DFT results

compound, system, theory, remark, "electron capture cross-section σn at 300 K via direct multiphonon emission, defect charge q = +2 before capture [cm²]"
4H-SiC, "complex of S at the C position and Ge at the Si position, hh configuration (C at an h site, Si at an h site), magnetic moment 0 μB in charge state +2 and 1 μB in charge state +1", DD-r²SCAN + one-dimensional multiphonon theory with HSE06 coupling, "the pair isn't bound at some charges; from an extrapolated curve; near or past the s-wave limit, so it only shows fast capture; such values missed their lab check badly, and real capture can be far faster", 1.1e-13